Calculated properties

crystal  symmetry  case  theory  remark  relative energy ΔE with respect to the most favorable terrace site [eV]
nickel monoaluminide  Pm-3m  O adatom on the (110) surface, (5 4 -1) vicinal slab (unreconstructed, steps ∥ [1-11], terrace width 10.5 Å), mid-terrace O, one O per 9.9 Å step length, bonds: 2×Al (terrace), 1×Ni (terrace)  r2SCAN+rVV10 on rescaled PBEsol geometries  not checked against measurements  0.03